gas-phase dissociation Ru(C6H6)(C4H6) → Ru(C6H6) + 1,3-C4H6, ligand: butadiene | r2SCAN-D4//ωB97X-D3(BJ) (remark: not checked against measurements) | 0 K bond dissociation energy 3.64 eV
gas-phase dissociation BH2(iPr) → BH(iPr) + H | r2SCAN-D4//ωB97X-D3(BJ) (remark: not checked against measurements) | 0 K bond dissociation energy 4.23 eV
vapor-phase elimination of atomic H from SbH₂(NCO) to give SbH(NCO) | PBE0-D3(BJ)//ωB97X-D3(BJ) (remark: not checked against measurements) | 0 K bond dissociation energy 2.61 eV
gas-phase dissociation InCl(OEt) → In(OEt) + Cl | B2GP-PLYP-D3(BJ)//ωB97X-D3(BJ) (remark: not checked against measurements) | 0 K bond dissociation energy 1.94 eV
the gas-phase dissociation PH3 → PH2 + H | ωB97M-V//ωB97X-D3(BJ) (remark: not checked against measurements) | 0 K bond dissociation energy 3.50 eV
vapor-phase elimination of atomic F from TaF₂(OH) to give TaF(OH) | PBE0-D3(BJ)//ωB97X-D3(BJ) (remark: not checked against measurements; a ground state's spin is unsure) | 0 K bond dissociation energy 6.37 eV
gas-phase dissociation GaMe3 → GaMe2 + CH3 | ωB97M-V//ωB97X-D3(BJ) (remark: not checked against measurements) | 0 K bond dissociation energy 3.23 eV
cleavage of the C₂F₅–FCO bond in gas-phase C₂F₅COF, parent molecule: pentafluoropropionyl fluoride | PBE0-D3(BJ)//ωB97X-D3(BJ) (remark: not checked against measurements) | 0 K bond dissociation energy 3.53 eV